compound; symmetry; case; method; remark; γ_surf [J/m^2]
TaHfSi (001); I4/mmm, tetragonal; 7.2 Å thick layer; HSEsol; doubtful: it includes the strain energy of another functional's geometry; 2.14